First-principles data

At the rev-vdW-DF2 level, a two-dimensional crystal of monoclinic MoWSTe$_{3}$ in P2$_{1}$/m (thickness of 2 layers) shows an electron affinity χ of 3.75 eV.